Task: estimate the r2SCAN result for Ga2AlN2As (P3m1).
Answer: E_form -0.51 eV per atom